{"formula": "ZrHfO4", "sg": "Pc, No. 7", "case": "(H_i + H_i) complex, atomically ordered alloy, global-minimum geometry for each charge state q", "xc": "DD-r2SCAN", "remark": "the pair may not be bound; not checked against measurements", "lowest principal value of the elastic dipole (positive if it expands the crystal) (charge +2, Fermi level at the valence band top) [eV]": -1.1, "middle principal value of the elastic dipole (positive if it expands the crystal) (charge +2, Fermi level at the valence band top) [eV]": 8.1, "highest principal value of the elastic dipole (positive if it expands the crystal) (charge +2, Fermi level at the valence band top) [eV]": 9.1}